Relaxed structures from a DFT study of In on Si's site next to Se on Si's site in Si (Fd-3m)

They can include metastable forms and reference structures, such as a clean host or a free molecule. Learned potentials proposed many of the starting structures, and made any amorphous part.

A periodic cell (InSeSi254, net moment 1 μB), relaxed in DD-r2SCAN (8.5% exact exchange):
256
Lattice="-10.8755 10.8755 10.8755 10.8755 -10.8755 10.8755 10.8755 10.8755 -10.8755" pbc="T T T"
Se 12.097 9.379 -6.66
Si 5.435 5.435 -5.436
Si 8.15 8.158 -5.438
Si 8.148 13.599 -5.435
Si 13.704 8.042 -5.323
Si 10.761 10.986 -5.323
Si 4.077 4.077 -4.074
Si 9.513 4.076 -4.075
Si 6.794 6.795 -4.075
Si 4.076 9.514 -4.078
Si 6.793 12.233 -4.079
Si 12.228 6.764 -4.045
Si 9.482 9.509 -4.045
Si 5.431 2.713 -2.71
Si 10.873 2.716 -2.716
Si 8.154 5.435 -2.716
Si 13.6 5.419 -2.7
Si 5.435 8.155 -2.716
Si 10.876 8.158 -2.713
Si 2.718 10.874 -2.719
Si 8.137 10.881 -2.7
Si 5.436 13.592 -2.721
Si 9.511 1.359 -1.358
Si 14.951 1.359 -1.36
Si 6.793 4.074 -1.355
Si 17.666 4.083 -1.363
Si 4.077 6.793 -1.358
Si 9.513 6.795 -1.357
Si 1.36 9.515 -1.359
Si 4.078 12.233 -1.36
Si 6.801 14.948 -1.363
Si 4.081 17.635 -1.397
Si 4.07 1.352 -1.347
Si 12.231 4.067 -1.348
Si 6.785 9.513 -1.348
Si 2.734 18.992 -0.053
Si 10.873 0 0
Si 16.309 0.001 -0.001
Si 2.696 2.739 -0.02
Si 8.147 2.713 0.007
Si 13.594 2.713 0.006
Si 5.431 5.429 0.006
Si 10.873 5.435 0.003
Si 2.719 8.155 0
Si 8.154 8.155 0.003
Si 0.009 10.874 0.009
Si 5.431 10.875 0.006
Si 2.719 13.591 -0.001
Si 20.373 -1.334 1.334
Si 1.22 1.454 1.265
Si 1.384 17.655 1.334
Si 14.952 -1.354 1.363
Si 6.785 1.352 1.368
Si 12.232 1.357 1.362
Si 17.665 1.366 1.353
Si 4.07 4.066 1.368
Si 9.511 4.077 1.36
Si 14.951 4.08 1.36
Si 1.357 6.798 1.358
Si 6.795 6.793 1.36
Si 12.232 6.797 1.361
Si -1.358 9.516 1.363
Si 4.075 9.514 1.362
Si 9.515 9.514 1.361
Si 1.364 12.234 1.363
Si 6.798 12.233 1.36
Si 4.084 14.947 1.353
Si -1.359 14.95 1.361
In 2.8 0.082 2.637
Si -0.115 18.918 2.609
Si 10.875 -2.718 2.719
Si 16.309 -2.719 2.72
Si 8.159 0.001 2.719
Si 13.591 0 2.719
Si 19.019 0.004 2.715
Si 5.457 2.739 2.741
Si 10.873 2.719 2.719
Si 16.309 2.721 2.718
Si -0.041 2.772 2.703
Si 2.719 5.44 2.719
Si 13.593 5.438 2.719
Si 8.17 5.452 2.721
Si 0 8.156 2.72
Si 5.438 8.155 2.719
Si 10.88 8.162 2.72
Si -2.719 10.875 2.72
Si 2.718 10.873 2.719
Si 8.157 10.874 2.719
Si -0.001 13.591 2.72
Si 5.439 13.591 2.718
Si 2.722 16.301 2.715
Si 9.517 -4.08 4.078
Si 14.952 -4.079 4.081
Si 6.801 -1.358 4.077
Si 12.233 -1.357 4.076
Si 17.666 -1.358 4.078
Si -1.378 1.385 4.053
Si 9.516 1.361 4.08
Si 14.952 1.356 4.074
Si 1.36 4.082 4.077
Si 6.818 4.1 4.08
Si 12.233 4.078 4.077
Si -1.361 6.799 4.078
Si 4.079 6.798 4.08
Si 9.524 6.806 4.079
Si -4.079 9.518 4.08
Si 1.361 9.515 4.076
Si 6.796 9.515 4.077
Si -1.361 12.234 4.081
Si 4.074 12.234 4.074
Si 1.36 14.948 4.078
Si -1.393 17.64 4.085
Si 4.172 1.454 4.217
Si 10.876 -5.436 5.436
Si 8.158 -2.718 5.437
Si 13.593 -2.714 5.433
Si 10.875 0 5.437
Si 16.309 0 5.438
Si 8.162 2.723 5.442
Si 13.592 2.71 5.429
Si 0.001 5.439 5.437
Si 5.442 5.444 5.442
Si 10.877 5.44 5.437
Si 16.308 5.439 5.436
Si -2.718 8.157 5.436
Si 2.718 8.156 5.437
Si 8.158 8.159 5.437
Si -5.438 10.876 5.44
Si 0.004 10.874 5.433
Si 5.428 10.874 5.429
Si -2.722 13.592 5.44
Si 2.718 13.591 5.438
Si 8.157 13.59 5.436
Si 0 16.307 5.437
Si 5.442 16.305 5.44
Si 5.49 0.016 5.478
Si 2.734 2.772 5.478
Si 9.513 -6.795 6.792
Si 6.796 -4.076 6.795
Si 12.234 -4.07 6.789
Si 9.517 -1.358 6.799
Si 4.103 -1.334 6.815
Si 1.384 1.385 6.815
Si 6.835 1.363 6.835
Si 12.235 1.356 6.795
Si -1.357 4.077 6.795
Si 4.081 4.116 6.835
Si 9.521 4.081 6.8
Si 14.953 4.063 6.781
Si -4.076 6.795 6.792
Si 1.36 6.799 6.799
Si 6.799 6.802 6.8
Si 12.235 6.796 6.796
Si -6.796 9.515 6.797
Si -1.351 9.516 6.789
Si 4.075 9.516 6.795
Si 9.514 9.517 6.796
Si -4.081 12.234 6.802
Si 1.357 12.234 6.798
Si 6.781 12.235 6.781
Si 4.076 14.95 6.796
Si 13.592 -5.424 8.143
Si 13.594 5.413 8.132
Si -2.706 10.874 8.143
Si 8.132 10.875 8.132
Si 10.871 -8.152 8.151
Si 8.155 -5.435 8.155
Si 5.442 -2.721 8.165
Si 10.876 -2.717 8.155
Si 2.722 0.004 8.169
Si 8.181 0 8.181
Si -0.003 2.724 8.165
Si 5.443 2.725 8.163
Si 10.877 2.715 8.156
Si -2.717 5.436 8.155
Si 8.158 5.44 8.158
Si 2.718 5.462 8.181
Si -5.434 8.152 8.151
Si 0.001 8.157 8.155
Si 5.433 8.159 8.156
Si 10.876 8.158 8.155
Si 2.717 10.875 8.156
Si 5.435 13.593 8.154
Si 12.233 -6.776 9.495
Si 4.076 -4.077 9.52
Si 9.513 -4.073 9.514
Si 1.36 -1.358 9.522
Si 6.803 -1.356 9.524
Si -1.359 1.358 9.52
Si 4.084 1.366 9.523
Si 9.532 1.359 9.531
Si 1.362 4.085 9.524
Si 6.801 4.083 9.523
Si 12.237 4.071 9.51
Si -1.355 6.795 9.514
Si 4.078 6.813 9.531
Si 9.518 6.8 9.517
Si -4.057 9.514 9.495
Si 1.358 9.518 9.517
Si 6.789 9.519 9.51
Si 9.478 12.238 9.478
Si 10.835 10.891 10.823
Si 8.15 -8.151 10.87
Si 5.435 -5.435 10.877
Si 10.871 -5.432 10.871
Si 2.718 -2.719 10.879
Si 8.157 -2.717 10.88
Si -0.001 0 10.879
Si 5.439 0.001 10.879
Si -2.717 2.716 10.877
Si 2.719 2.721 10.879
Si 8.159 2.718 10.878
Si -5.432 5.432 10.87
Si 0.002 5.439 10.88
Si 5.436 5.44 10.878
Si 10.873 5.429 10.871
Si -2.714 8.152 10.871
Si 2.716 8.166 10.885
Si 8.148 8.155 10.871
Si -5.418 10.853 10.855
Si -6.703 9.377 12.141
Si 9.478 -6.759 12.232
Si 6.781 -4.062 12.235
Si 4.074 -1.354 12.236
Si 1.364 1.356 12.236
Si 6.798 1.359 12.238
Si -1.344 4.063 12.235
Si 4.078 4.08 12.238
Si -4.041 6.76 12.232
Si 1.359 6.8 12.238
Si 6.793 6.798 12.237
Si -1.36 9.515 12.234
Si 8.132 -5.413 13.595
Si 5.428 -2.71 13.597
Si 2.718 0 13.597
Si 0.009 2.71 13.597
Si 5.431 2.713 13.595
Si -2.695 5.413 13.595
Si 2.718 5.438 13.596
Si 8.137 5.419 13.589
Si -5.385 8.117 13.579
Si -6.772 6.78 14.929
Si 6.789 -6.791 14.951
Si 4.074 -4.076 14.954
Si 1.361 -1.357 14.956
Si -1.358 1.356 14.954
Si 4.075 1.357 14.957
Si -4.072 4.071 14.951
Si 1.36 4.078 14.955
Si 6.785 4.067 14.957
Si 2.718 -2.718 16.314
Si 0 0 16.314
Si 2.719 2.719 16.315
Si 1.357 1.361 17.673
Si 2.719 0.001 19.03
Si 1.36 -1.358 20.388

A periodic cell (InSeSi254, charge +1), relaxed in r2SCAN:
256
Lattice="-10.8885 10.8885 10.8885 10.8885 -10.8885 10.8885 10.8885 10.8885 -10.8885" pbc="T T T"
Si 9.527 9.528 -9.528
Si 10.895 8.175 -8.169
Si 8.166 10.886 -8.166
Si 9.542 6.822 -6.804
Si 6.806 9.527 -6.804
Si 9.525 12.249 -6.807
Si 13.609 8.164 -5.452
Si 10.889 5.445 -5.446
Si 5.446 5.451 -5.439
Si 8.17 8.168 -5.442
Si 8.164 13.608 -5.445
Si 4.084 4.111 -4.054
Si 9.532 4.087 -4.079
Si 6.807 6.811 -4.079
Si 12.25 6.806 -4.089
Si 9.527 9.533 -4.081
Si 6.788 12.25 -4.099
Si 5.446 2.727 -2.715
Si 10.889 2.72 -2.721
Si 8.165 5.445 -2.721
Si 13.6 5.425 -2.741
Si 2.721 5.463 -2.703
Si 5.442 8.168 -2.72
Si 10.888 8.158 -2.722
Si 2.723 10.888 -2.723
Si 8.139 10.89 -2.744
Si 5.442 13.613 -2.726
Si 2.72 16.31 -2.696
Si 4.084 1.363 -1.359
Si 1.362 4.081 -1.364
Si 6.807 4.086 -1.355
Si 12.25 4.077 -1.36
Si 17.701 4.072 -1.369
Si 9.522 6.809 -1.357
Si 14.997 6.766 -1.4
Si 1.364 9.526 -1.362
Si 6.8 9.529 -1.362
Si 4.082 12.25 -1.362
Si 9.487 12.254 -1.398
Si 6.798 14.975 -1.363
Si 4.08 17.692 -1.357
Si 1.358 20.414 -1.359
Si 9.542 1.362 -1.344
Si 4.083 6.816 -1.349
Si 1.359 14.956 -1.344
Si 13.547 8.067 -0.099
Si -0.002 0 0
Si 5.444 0.002 0.001
Si 10.895 -0.003 0.009
Si 16.324 -0.002 0.008
Si 2.721 2.723 0
Si 8.17 2.724 0.002
Si 13.609 2.714 -0.002
Si 19.058 2.716 0
Si 0.005 5.44 0
Si 5.442 5.446 0.002
Si 10.887 5.443 -0.008
Si 16.334 5.42 -0.002
Si 2.723 8.174 0.008
Si 8.16 8.168 0.003
Si 0.007 10.889 -0.002
Si 5.443 10.89 0
Si 10.83 10.904 -0.036
Si 2.724 13.602 0.009
Si 8.158 13.616 -0.002
Si -0.003 16.328 0.002
Si 2.719 19.054 0.001
Si 4.078 -1.357 1.36
Si 9.527 -1.362 1.362
Si 14.966 -1.363 1.366
Si 1.36 1.361 1.359
Si 6.806 1.362 1.362
Si 12.251 1.358 1.367
Si 17.694 1.357 1.36
Si -1.352 4.073 1.357
Si 4.081 4.082 1.361
Si 9.526 4.084 1.368
Si 14.971 4.068 1.361
Si 1.364 6.804 1.36
Si 6.8 6.804 1.363
Si 12.233 6.795 1.396
Si -1.347 9.526 1.361
Si 4.084 9.532 1.366
Si 9.517 9.53 1.364
Si 1.363 12.247 1.366
Si 6.802 12.252 1.36
Si -1.363 14.971 1.368
Si 4.083 14.971 1.362
Si 1.359 17.692 1.362
Si 5.436 -2.715 2.72
Si 10.887 -2.723 2.723
Si 16.332 -2.722 2.725
Si 2.719 0.002 2.72
Si 8.166 0 2.721
Si 13.608 -0.003 2.724
Si 0.003 2.717 2.724
Si 5.435 2.714 2.72
Si 10.887 2.719 2.722
Si 16.334 2.714 2.723
Si -2.704 5.424 2.732
Si 2.723 5.443 2.723
Si 8.139 5.422 2.724
Si 13.609 5.422 2.723
Si 10.83 8.13 2.738
Si 0.007 8.164 2.723
Si 5.443 8.166 2.725
Si -2.702 10.888 2.723
Si 2.724 10.89 2.725
Si 8.159 10.891 2.725
Si 0.002 13.611 2.722
Si 5.443 13.611 2.723
Si 2.721 16.332 2.721
Si -2.701 16.358 2.724
Si 14.972 -4.081 4.086
Si 1.363 -1.356 4.08
Si 6.806 -1.362 4.079
Si 12.249 -1.364 4.083
Si 4.077 1.358 4.08
Si 9.525 1.359 4.083
Si 14.966 1.358 4.081
Si 1.36 4.084 4.081
Si 6.788 4.067 4.084
Si 12.24 4.076 4.092
Si 17.692 4.077 4.082
Si -1.356 6.806 4.082
Si 4.082 6.804 4.085
Si 9.487 6.768 4.088
Si 14.936 6.795 4.099
Si 1.363 9.532 4.081
Si 6.802 9.526 4.086
Si -4.074 9.561 4.099
Si 4.085 12.249 4.083
Si -1.355 12.258 4.092
Si -4.047 15.011 4.088
Si 1.362 14.973 4.083
Si 12.137 9.384 4.195
Si 8.169 -2.722 5.439
Si 13.61 -2.723 5.445
Si -0.002 0 5.442
Si 5.445 0.001 5.436
Si 10.892 0.001 5.44
Si 16.323 -0.003 5.437
Si 2.721 2.723 5.442
Si 8.164 2.721 5.442
Si 13.61 2.719 5.445
Si -5.437 5.443 5.445
Si 0.001 5.445 5.443
Si 5.442 5.44 5.447
Si -2.722 8.158 5.445
Si 2.724 8.175 5.437
Si 8.158 8.163 5.45
Si 0.002 10.888 5.445
Si 5.443 10.888 5.445
Si 2.72 13.606 5.44
Si 5.443 16.329 5.439
Si 10.881 5.439 5.451
Si 13.594 8.13 5.502
Si -5.409 10.904 5.502
Si 10.856 10.871 5.476
Si -2.718 13.617 5.451
Si 6.813 -4.092 6.795
Si 12.251 -4.086 6.803
Si 4.083 -1.362 6.791
Si 9.536 -1.366 6.796
Si 14.97 -1.362 6.805
Si 1.352 1.369 6.798
Si 6.804 1.359 6.8
Si 12.249 1.359 6.807
Si -1.366 4.087 6.8
Si 4.076 4.083 6.807
Si 9.522 4.077 6.81
Si 14.964 4.084 6.806
Si -4.088 6.809 6.81
Si 1.359 6.822 6.79
Si 6.798 6.803 6.809
Si 12.244 6.768 6.845
Si -6.809 9.53 6.815
Si -1.363 9.533 6.806
Si 4.083 9.528 6.805
Si 9.498 9.526 6.834
Si 1.362 12.249 6.807
Si 6.807 12.247 6.803
Si -4.047 12.254 6.845
Si 4.087 14.962 6.796
Si 5.446 -2.725 8.143
Si 2.721 0 8.145
Si 8.185 0.009 8.147
Si 2.72 5.47 8.144
Si 8.17 -5.45 8.162
Si 10.893 -2.722 8.163
Si -0.007 2.728 8.162
Si 5.452 2.722 8.166
Si 10.89 2.721 8.168
Si -2.724 5.445 8.167
Si 8.164 5.444 8.168
Si -5.447 8.168 8.172
Si -0.003 8.168 8.162
Si 5.441 8.168 8.169
Si 10.882 8.163 8.174
Si -8.17 10.891 8.173
Si -2.701 10.89 8.193
Si 2.721 10.886 8.166
Si 8.147 10.888 8.185
Si 5.443 13.605 8.163
Si 9.537 -4.092 9.519
Si 6.843 -1.387 9.489
Si 1.345 -1.327 9.517
Si 4.048 1.376 9.518
Si 9.532 1.359 9.529
Si 1.355 4.123 9.49
Si 6.801 4.087 9.531
Si -1.366 6.811 9.525
Si 4.08 6.809 9.526
Si 9.523 6.803 9.534
Si -4.083 9.529 9.532
Si 1.359 9.528 9.526
Si 6.793 9.527 9.539
Si 4.083 12.245 9.526
Si 5.542 0.062 10.79
Si 8.189 -2.725 10.886
Si 8.166 2.722 10.88
Si 2.705 2.78 10.853
Si -5.447 5.446 10.89
Si 5.441 5.449 10.891
Si -0.006 5.451 10.886
Si -2.725 8.168 10.89
Si 2.719 8.167 10.889
Si 8.163 8.168 10.891
Si 1.248 1.473 12.107
Si 6.844 -4.123 12.224
Se 4.181 -1.46 12.152
Si -1.391 4.112 12.248
Si -4.096 6.817 12.249
Si 1.358 6.807 12.248
Si 6.814 1.376 12.284
Si 4.08 4.092 12.252
Si 6.806 6.809 12.252
Si -0.033 2.754 13.594
Si 5.479 2.779 13.627
Si -2.742 5.463 13.611
Si 2.719 5.45 13.613
Si 5.543 -2.822 13.673
In 2.583 0.137 13.748
Si -1.355 1.355 14.966
Si -4.081 4.081 14.97
Si 1.366 4.076 14.966
Si -6.805 6.804 14.968
Si -1.36 6.802 14.97
Si 4.225 1.472 15.083
Si -2.717 2.717 16.328
Si 0.004 5.438 16.328
Si 2.738 2.753 16.365
Si 1.366 1.355 17.687
Si -1.356 4.077 17.688
Si 0.004 2.717 19.049
Si -1.36 1.359 20.413

A periodic cell (InSeSi254, net moment 1 μB), relaxed in r2SCAN:
256
Lattice="-10.8885 10.8885 10.8885 10.8885 -10.8885 10.8885 10.8885 10.8885 -10.8885" pbc="T T T"
Se 12.114 9.393 -6.67
Si 5.441 5.442 -5.442
Si 8.159 8.167 -5.445
Si 8.158 13.615 -5.441
Si 13.719 8.051 -5.329
Si 10.773 10.998 -5.329
Si 4.082 4.081 -4.079
Si 9.524 4.081 -4.08
Si 6.802 6.802 -4.08
Si 4.081 9.525 -4.082
Si 6.801 12.248 -4.084
Si 12.241 6.772 -4.049
Si 9.493 9.52 -4.049
Si 5.437 2.716 -2.713
Si 10.886 2.719 -2.719
Si 8.163 5.442 -2.719
Si 13.616 5.425 -2.703
Si 5.441 8.164 -2.719
Si 10.888 8.167 -2.715
Si 2.721 10.887 -2.722
Si 8.147 10.894 -2.703
Si 5.442 13.608 -2.725
Si 9.523 1.36 -1.359
Si 14.969 1.361 -1.362
Si 6.8 4.079 -1.357
Si 17.687 4.087 -1.365
Si 4.082 6.801 -1.359
Si 9.524 6.802 -1.358
Si 1.362 9.527 -1.36
Si 4.083 12.247 -1.362
Si 6.809 14.965 -1.365
Si 4.086 17.656 -1.399
Si 4.075 1.353 -1.349
Si 12.246 4.072 -1.349
Si 6.793 9.524 -1.349
Si 2.737 19.015 -0.053
Si 10.886 0 0
Si 16.329 0.001 -0.001
Si 2.7 2.743 -0.021
Si 8.157 2.716 0.007
Si 13.61 2.716 0.006
Si 5.437 5.436 0.007
Si 10.886 5.442 0.003
Si 2.722 8.165 0
Si 8.163 8.164 0.003
Si 0.009 10.887 0.009
Si 5.438 10.888 0.006
Si 2.722 13.607 -0.001
Si 20.398 -1.336 1.336
Si 1.221 1.457 1.265
Si 1.386 17.676 1.336
Si 14.97 -1.356 1.365
Si 6.793 1.353 1.369
Si 12.246 1.359 1.364
Si 17.686 1.368 1.355
Si 4.075 4.071 1.369
Si 9.523 4.081 1.362
Si 14.969 4.084 1.361
Si 1.359 6.806 1.36
Si 6.803 6.801 1.362
Si 12.247 6.805 1.363
Si -1.36 9.528 1.364
Si 4.08 9.525 1.364
Si 9.526 9.525 1.363
Si 1.366 12.248 1.365
Si 6.806 12.247 1.361
Si -1.361 14.968 1.363
Si 4.089 14.965 1.355
In 2.807 0.086 2.637
Si -0.116 18.94 2.613
Si 10.888 -2.721 2.723
Si 16.328 -2.722 2.723
Si 8.169 0.001 2.722
Si 13.608 0 2.722
Si 19.041 0.004 2.718
Si 5.465 2.743 2.744
Si 10.886 2.723 2.722
Si 16.329 2.724 2.721
Si -0.041 2.776 2.706
Si 2.722 5.447 2.722
Si 13.609 5.445 2.723
Si 8.18 5.458 2.724
Si 0 8.166 2.723
Si 5.444 8.165 2.722
Si 10.893 8.172 2.724
Si -2.722 10.888 2.724
Si 2.722 10.886 2.722
Si 8.166 10.887 2.723
Si -0.001 13.607 2.723
Si 5.445 13.607 2.721
Si 2.726 16.32 2.718
Si 9.529 -4.084 4.082
Si 14.97 -4.084 4.085
Si 6.809 -1.36 4.082
Si 12.247 -1.359 4.081
Si 17.687 -1.36 4.082
Si -1.379 1.386 4.058
Si 9.527 1.363 4.085
Si 14.97 1.357 4.078
Si 1.362 4.087 4.082
Si 6.827 4.105 4.085
Si 12.248 4.083 4.082
Si -1.363 6.807 4.082
Si 4.084 6.806 4.085
Si 9.536 6.814 4.084
Si -4.084 9.529 4.084
Si 1.363 9.526 4.081
Si 6.804 9.526 4.082
Si -1.362 12.248 4.085
Si 4.079 12.248 4.078
Si 1.361 14.966 4.082
Si -1.395 17.66 4.091
Si 4.179 1.457 4.223
Si 10.889 -5.442 5.443
Si 8.167 -2.721 5.443
Si 13.609 -2.717 5.439
Si 10.888 0 5.444
Si 16.328 0 5.445
Si 8.172 2.726 5.449
Si 13.608 2.713 5.435
Si 0.001 5.446 5.443
Si 10.89 5.446 5.444
Si 16.328 5.445 5.442
Si 5.448 5.45 5.449
Si -2.721 8.167 5.443
Si 2.721 8.166 5.444
Si 8.168 8.168 5.444
Si -5.444 10.889 5.446
Si 0.005 10.887 5.439
Si 5.435 10.887 5.435
Si -2.725 13.608 5.446
Si 2.721 13.607 5.445
Si 8.167 13.607 5.442
Si 0 16.326 5.444
Si 5.448 16.325 5.447
Si 5.497 0.016 5.485
Si 2.737 2.776 5.485
Si 9.524 -6.803 6.8
Si 6.804 -4.08 6.803
Si 12.248 -4.074 6.797
Si 9.529 -1.36 6.807
Si 4.108 -1.336 6.823
Si 1.386 1.386 6.823
Si 6.843 1.364 6.843
Si 12.249 1.358 6.803
Si -1.359 4.082 6.803
Si 4.086 4.121 6.843
Si 9.532 4.086 6.808
Si 14.971 4.068 6.789
Si -4.081 6.803 6.8
Si 1.362 6.807 6.807
Si 6.807 6.81 6.808
Si 12.25 6.804 6.804
Si -6.804 9.526 6.805
Si -1.353 9.527 6.797
Si 4.08 9.528 6.803
Si 9.526 9.529 6.804
Si -4.085 12.249 6.81
Si 1.358 12.248 6.806
Si 6.789 12.249 6.789
Si 4.081 14.968 6.804
Si 13.61 5.42 8.142
Si 8.141 10.888 8.142
Si 10.883 -8.162 8.161
Si 8.164 -5.442 8.164
Si 13.608 -5.43 8.152
Si 5.448 -2.725 8.175
Si 10.889 -2.72 8.165
Si 2.726 0.004 8.179
Si 8.191 0 8.191
Si -0.003 2.727 8.175
Si 5.45 2.728 8.173
Si 10.89 2.718 8.166
Si -2.72 5.443 8.164
Si 8.168 5.447 8.168
Si 2.721 5.469 8.191
Si -5.441 8.162 8.161
Si 0.001 8.167 8.165
Si 5.44 8.169 8.166
Si 10.889 8.168 8.165
Si -2.709 10.887 8.152
Si 2.72 10.888 8.166
Si 5.441 13.609 8.164
Si 12.247 -6.783 9.506
Si 4.081 -4.082 9.531
Si 9.524 -4.078 9.525
Si 1.361 -1.36 9.533
Si 6.811 -1.358 9.535
Si -1.361 1.359 9.531
Si 4.089 1.368 9.534
Si 9.543 1.361 9.543
Si 1.364 4.089 9.535
Si 6.809 4.087 9.534
Si 12.252 4.076 9.522
Si -1.357 6.803 9.525
Si 4.083 6.821 9.543
Si 9.53 6.808 9.529
Si -4.062 9.526 9.506
Si 1.36 9.529 9.528
Si 6.797 9.531 9.522
Si 9.489 12.253 9.49
Si 10.848 10.904 10.835
Si 8.159 -8.16 10.883
Si 5.441 -5.442 10.89
Si 10.883 -5.438 10.884
Si 2.721 -2.722 10.893
Si 8.167 -2.72 10.893
Si -0.001 0 10.893
Si 5.445 0.001 10.892
Si -2.72 2.719 10.89
Si 2.722 2.724 10.892
Si 8.168 2.721 10.891
Si -5.439 5.438 10.883
Si 0.002 5.445 10.893
Si 5.442 5.447 10.891
Si 10.885 5.436 10.884
Si -2.717 8.162 10.884
Si 2.72 8.176 10.898
Si 8.158 8.164 10.884
Si -5.424 10.867 10.868
Si 9.489 -6.767 12.247
Si 6.789 -4.067 12.25
Si -1.346 4.068 12.25
Si -4.046 6.768 12.247
Si -6.71 9.388 12.153
Si -1.361 9.526 12.248
Si 4.079 -1.356 12.251
Si 1.366 1.357 12.251
Si 6.806 1.361 12.252
Si 4.082 4.084 12.252
Si 1.361 6.807 12.253
Si 6.801 6.806 12.252
Si 8.141 -5.419 13.611
Si 5.435 -2.713 13.613
Si 2.722 0 13.613
Si 0.009 2.713 13.613
Si 5.438 2.716 13.611
Si -2.698 5.42 13.611
Si 2.721 5.445 13.612
Si 8.147 5.425 13.605
Si -5.391 8.126 13.595
Si -6.781 6.788 14.947
Si 6.797 -6.799 14.969
Si 4.08 -4.081 14.972
Si 1.363 -1.359 14.973
Si -1.36 1.358 14.972
Si 4.08 1.359 14.975
Si -4.078 4.076 14.969
Si 1.362 4.083 14.973
Si 6.793 4.072 14.975
Si 2.721 -2.721 16.333
Si 0 0 16.333
Si 2.722 2.723 16.335
Si 1.359 1.363 17.694
Si 2.722 0.001 19.052
Si 1.362 -1.36 20.412
